{"compound": "SrPb3Ba2B2N6", "space_group": "No. 107", "method": "PET-MAD-S 1.6 (machine-learned potential)", "max. Γ phonon freq. (computed cell) [cm⁻¹]": 1650}